DFT results

Calculations on ZrAuIn in F-43m with r²SCAN shifted to the HSE06 gap yield a long-wavelength limit of the optical refractive index n∞ of 4.50, an optical permittivity ε_opt of 20.2, an index of refraction at 589 nm of 5.08, a direct absorption onset at α = 1 μm⁻¹ of 0.89 eV, a calculated energy difference ΔE (absorption onset minus band gap) of 0.21 eV and a direct absorption onset at α = 10 μm⁻¹ of 1.27 eV.

Calculations on ZrSnGe2O7 in C2 with r²SCAN shifted to the HSE06 gap yield a long-wavelength limit of the optical refractive index n∞ of 2.00, an optical permittivity ε_opt of 4.02, an index of refraction at 589 nm of 2.06, a double refraction at long wavelengths of 0.070, a birefringence value (Δn) at λ = 589 nm of 0.077 and an Abbe number Vd of 24.

Calculations on Y2Cu7Al in P-4m2 with r²SCAN yield a shortest Cu–Cu bond length of 2.40 Å, a closest Cu–Al contact distance of 2.48 Å and a closest Y–Cu contact distance of 2.95 Å.

Calculations on CsTm5Te8 in C2/m with r²SCAN+rVV10 yield a mh* along b of 0.33 m0, a hole effective mass at 4 degrees from the direction perpendicular to the bc plane of 0.42 m0 and an effective mass of holes at 4° to the c-axis of 2.0 m0.